Formula  Space group  System  Method  Result
SSe9Sn3Ti2  P1  -  rVV10  lattice constant a 3.762 Å; lattice constant b 7.089 Å; lattice constant c 14.73 Å
PdNiZn5  P4/mmm  Au substituting for Zn (14-fold site), 1 in 20  GGA-PBEsol  lattice constant a 4.041 Å; lattice constant c 6.050 Å; mean distance from the doped site to its 14 nearest neighbours 2.781 Å; change in volume per atom 0.968 %